Calculated properties

- Al2 C1 O1 (R$\bar{3}$m): PET-OMat-S (machine-learned potential) bulk modulus 183 GPa
- Al1 F6 Na1 Rb2 (P$\bar{3}$m1): DFT-PBEsol (remark: without LO-TO splitting) highest Γ-point phonon frequency 596 cm^-1
- Cd2 S4 Se1 Zn3 (I$\bar{4}$m2): DFT (r2SCAN) cell volume per atom 22.3 Å³/atom
- t-ZrO$_2$, +3% uniaxial deformation along [100], cell otherwise fixed: HSE12 calculated E$_g$^dir 6.098 eV [measured: ZrO2 (tetragonal, P42/nmc): smallest direct gap = 5.87 eV (film, nanostructure, 5 nm layers in Al2O3 nanolaminate, Al2O3 absorption subtracted, optical transmission and reflection)]
- C1 Ta2 Zr1 (Cmmm), +2% biaxial (001) strain at constant perpendicular cell length: optPBE-vdW density of states N(E) averaged over approximately E$_F$ ± 0.2 eV 0.606 states/eV per atom, average Fermi velocity 3.326 10⁵ m/s, E(ε) − E(0) 17.77 meV per atom, direction-averaged in-plane stress σ$_{ip}$ (positive for tension) 8.252 GPa
- As1 Cd2 P3 Si2 (C2): r2SCAN+D3(BJ)-ATM mean electronic dielectric constant ε$_∞$ 10.01, directionally averaged long-wavelength refractive index 3.164
- Li2 Na2 O4 Pt1 (C2/m): mBEEF (remark: doubtful: the cell isn't fully relaxed) direction-averaged hole mass m$_h$ (harmonic mean) 2.456 m₀
- Br5 N2 P1 (P1): BEEF-vdW cell volume per atom 36.3 Å³/atom
- Si1 Y1 Zn2 (Amm2): r2SCAN+SOC cell volume per atom 17.9 Å³/atom
- La4 O8 Pt3 (I4/mmm), using the La$_4$Ni$_3$O$_8$ cell parameters: DFT-PBEsol density of states N(E) averaged over approximately E$_F$ ± 0.4 eV 0.222 states/eV per atom
- B1 Fe1 (Pnma), using the VB cell parameters: r2SCAN+rVV10 net spin moment 1.15 Bohr magnetons per atom [measured: unstrained B1 Fe1 (Pnma): saturation moment per atom = 0.56 μB (extrapolated to 0 K)]
- Ag2 O7 P2 (C2/m), shear strain of +2.25% between the [001] and [010] directions: r2SCAN+D4 E(ε) − E(0) 0.881 meV per atom, shear stress σ$_s$ 0.984 GPa
- In2 Mg1 S4 (P$\bar{4}$2m), using the MgIn$_2$Se$_4$ cell parameters: BLYP (remark: without LO-TO splitting) highest Γ-point phonon frequency 257 cm^-1
- Cu1 La1 Pd4 (Cmmm): optB88-vdW density of states N(E) averaged over approximately E$_F$ ± 0.2 eV 0.436 states/eV per atom
- CoCuAl (P4/nmm): SevenNet-0 (machine-learned potential) cell volume per atom 12.2 Å³/atom
- Ga1 In1 Te3 (Cmc2$_1$): MACE-MPA-0+D3(BJ) (machine-learned potential) E$_f$ -0.25 eV atom⁻¹